Computed values

intermetallic Y8CuAl3(10-10) surface (space group P63mc, #186), terminated by Y over Y2Al2 by r2SCAN meta-GGA -> work function 3.04 eV
Ca2Ir3O8 (calcium iridium oxide) (space group R-3m, #166), (10-11)-oriented surface, terminated by Ca over 2 O by r2SCAN meta-GGA -> work function 3.61 eV
Pt5Se4 (platinum selenide) (space group P21/c, #14), (10-1)-oriented surface, terminated by Se over Pt, Se and Pt by r2SCAN meta-GGA -> work function 5.46 eV
FeCo3Ga4 (space group P4/mmm), (110) surface, ending in FeCo3Ga4 over FeCo3Ga4 by r2SCAN meta-GGA -> work function 4.78 eV
SrLaRh4 (space group F-43m), (110) surface, ending in half a plane of Rh over SrLaRh2 by r2SCAN meta-GGA -> work function 3.32 eV
U4Tc7Ge6 (uranium technetium germanide) (space group Im-3m, #229), (110)-oriented surface, terminated by 2 Tc over 2 Ge by r2SCAN meta-GGA -> work function 4.29 eV
Sr4As2Te(111) surface (space group Fd-3m, #227), terminated by half a plane of As over Te by r²SCAN+rVV10 -> work function 3.71 eV
LaRh2Si2 (lanthanum rhodium silicide) (space group I4/mmm, #139), (103)-oriented surface, terminated by Rh over Si by r2SCAN meta-GGA -> work function 3.66 eV
TaNbC2 (tantalum niobium carbide) (space group R-3m, #166), (10-11)-oriented surface, terminated by Nb over C by r2SCAN meta-GGA -> work function 3.43 eV
Ba3Lu2O7 (barium lutetium oxide) (space group I4/mmm, #139), (001)-oriented surface, terminated by O over Ba by r2SCAN meta-GGA -> work function 3.33 eV
intermetallic Ti2NbBi(100) surface (space group P4/mmm, #123), terminated by 2 Ti over NbBi by r2SCAN meta-GGA -> work function 3.55 eV
Hf2GaSb3 (space group P-4m2), (101) surface, ending in Sb over Sb and 2 Hf by r2SCAN meta-GGA -> work function 4.69 eV